Q: What does r²SCAN+rVV10 give for the 180° domain wall on (010) in polar orthorhombic (Pca21) HfO2 (tetragonal mode keeps its sign, polar-layer registry maintained, lattice strain of 0% in a and +3% in b, normal to the polar direction)?
A: The mean bond distance around Hf atoms in the domain interior is 2.157 Å and the mean Hf bond length at the domain wall is 2.173 Å.